* Nb2V3Pt [Cmmm]: SevenNet-l3i5 (machine-learned potential) formation energy -0.17 eV per atom